Simulation summary

Q: What does HSE06 ΔSCF on r2SCAN geometries give for an O atom (neighbours Ga at 1.84 Å (which has 5 O), Ga at 1.87 Å (4 O)) in amorphous In-Ga-Zn oxide (In:Ga:Zn = 2:3:1) (defect-free, quenched sample 5) (remark: not checked against measurements; a learned potential made the glass)?
A: The core-level O 1s binding-energy shift (relative to its element's mean in the defect-free film) is -0.30 eV.